Task: estimate the LDA result for HfLi4S4 in I-42m, no. 121.
Answer: heat of formation -1.42 eV per atom